{"compound": "La2Si2O7(001)/Pt(100) junction", "method": "r²SCAN+rVV10", "remark": "this method missed its lab check", "zero-frequency relative permittivity of the film's bulk crystal in the out-of-plane direction": 10.7, "bulk electronic dielectric constant of the film material normal to the interface": 3.27}